HgCl [P2$_{1}$/c, no. 14]
functional: r2SCAN+rVV10
calculated E$_{gap}$: 2.95 eV
experimental value: HgCl (I4/mmm): band gap 3.5 eV